PdRhO₂ delafossite by r2SCAN+rVV10, for the best-conducting or the mean polarisation -> photon energy at which the imaginary part of the interband dielectric function reaches 1 (highest-conductivity polarization or polarization average) 0.72 eV, lowest plasmon energy (best-conducting or mean polarization) 9.00 eV
hexagonal Li₂Sb in P-62m, #189 by r2SCAN, for the best-conducting or the mean polarisation -> photon energy at which the imaginary part of the interband dielectric function reaches 1 (highest-conductivity polarization or polarization average) 0.91 eV, lowest plasmon energy (best-conducting or mean polarization) 2.95 eV
hexagonal ScHfN₂ in P6₃/mmc, #194 by r2SCAN, for the best-conducting or the mean polarisation -> photon energy at which the imaginary part of the interband dielectric function reaches 1 (highest-conductivity polarization or polarization average) 1.38 eV, lowest plasmon energy (best-conducting or mean polarization) 1.45 eV
trigonal TiS₂ in P-3m1, #164, wavelength: 633, thickness: 10 by r2SCAN, for the best-conducting or the mean polarisation -> photon energy at which the imaginary part of the interband dielectric function reaches 1 (highest-conductivity polarization or polarization average) 0.58 eV
rhombohedral AgHg₂SbF₆ in R-3, #148 by r2SCAN+rVV10, for the best-conducting or the mean polarisation -> photon energy at which the imaginary part of the interband dielectric function reaches 1 (highest-conductivity polarization or polarization average) 1.02 eV, lowest plasmon energy (best-conducting or mean polarization) 3.52 eV
Rb2H in R-3m by r2SCAN+rVV10, for the best-conducting or the mean polarisation -> photon energy at which the imaginary part of the interband dielectric function reaches 1 (highest-conductivity polarization or polarization average) 1.46 eV, lowest plasmon energy (best-conducting or mean polarization) 2.11 eV
orthorhombic RuBr₂F in Immm, #71 by r2SCAN, for the best-conducting or the mean polarisation -> photon energy at which the imaginary part of the interband dielectric function reaches 1 (highest-conductivity polarization or polarization average) 2.22 eV, lowest plasmon energy (best-conducting or mean polarization) 1.18 eV
BaAuO2 in P4/mmm by r2SCAN+rVV10, for the best-conducting or the mean polarisation -> photon energy at which the imaginary part of the interband dielectric function reaches 1 (highest-conductivity polarization or polarization average) 2.22 eV, lowest plasmon energy (best-conducting or mean polarization) 2.13 eV
PdSeS in P212121 by r2SCAN, for the best-conducting or the mean polarisation -> photon energy at which the imaginary part of the interband dielectric function reaches 1 (highest-conductivity polarization or polarization average) 0.79 eV
monoclinic Sr₅Cu₆ThO₁₂ in C2/m, #12 by r2SCAN+rVV10, for the best-conducting or the mean polarisation -> photon energy at which the imaginary part of the interband dielectric function reaches 1 (highest-conductivity polarization or polarization average) 1.89 eV, lowest plasmon energy (best-conducting or mean polarization) 1.94 eV
monoclinic WOBr₂ in C2/m, #12 by r2SCAN, for the best-conducting or the mean polarisation -> photon energy at which the imaginary part of the interband dielectric function reaches 1 (highest-conductivity polarization or polarization average) 3.10 eV, lowest plasmon energy (best-conducting or mean polarization) 2.44 eV
trigonal Lu₃H₄Br₂ in P-3m1, #164 by r2SCAN+rVV10, for the best-conducting or the mean polarisation -> photon energy at which the imaginary part of the interband dielectric function reaches 1 (highest-conductivity polarization or polarization average) 0.88 eV, lowest plasmon energy (best-conducting or mean polarization) 0.87 eV
orthorhombic AcBiI in Cmcm, #63 by r2SCAN+rVV10, for the best-conducting or the mean polarisation -> photon energy at which the imaginary part of the interband dielectric function reaches 1 (highest-conductivity polarization or polarization average) 0.42 eV, lowest plasmon energy (best-conducting or mean polarization) 11.14 eV
rhombohedral TlPm₂I₂ in R-3m, #166 by r2SCAN, for the best-conducting or the mean polarisation -> photon energy at which the imaginary part of the interband dielectric function reaches 1 (highest-conductivity polarization or polarization average) 0.51 eV
trigonal Zr₂BCl₂ in P-3m1, #164 by r2SCAN+D4, for the best-conducting or the mean polarisation -> photon energy at which the imaginary part of the interband dielectric function reaches 1 (highest-conductivity polarization or polarization average) 1.13 eV, lowest plasmon energy (best-conducting or mean polarization) 6.18 eV
monoclinic AlReO₄ in C2/m, #12 by r2SCAN, for the best-conducting or the mean polarisation -> photon energy at which the imaginary part of the interband dielectric function reaches 1 (highest-conductivity polarization or polarization average) 0.34 eV